Mn2SeSO8 in No. 38, ε_biax = +2% in the (001) plane, all other strains zero by DFT-PBE (remark: doubtful) -> mean electron mass 1.40 m_e
GeSn2N4 in No. 6 by DFT-PBEsol -> mean electron mass 0.14 m_e
vacancy-ordered double perovskite K2SnBr6 in No. 225, -0.8% biaxial strain parallel to (001) by DFT (r2SCAN) -> mean electron mass 0.34 m_e
Zn2SnGeO6 in No. 12, -1% [001] uniaxial strain by DFT-PBEsol -> mean electron mass 0.22 m_e
Ca3Zn2O5 (calcium zinc oxide) in No. 166 by DFT (r2SCAN) -> mean electron mass 0.37 m_e
In2Ga2AlN5 (indium gallium aluminum nitride) in No. 20, uniaxial ε_[010] = +1%, ε_⊥ = 0 by AM05 -> mean electron mass 0.10 m_e
ScYAlInO6 in R3 by DFT-PBE -> mean electron mass 0.44 m_e
Mg2Hg3S4Se in R3m by DFT-PBEsol -> mean electron mass 0.07 m_e
ilmenite AgSbO3 in R-3 by LAK -> mean electron mass 0.26 m_e
CdZn3Se2Te2 in No. 115 by DFT-PBE -> mean electron mass 0.07 m_e
PbSnHfZrO6 in No. 216 by vdW-DF2 -> mean electron mass 0.28 m_e
Ca4SbBiO in No. 107 by DFT (LDA) -> mean electron mass 0.18 m_e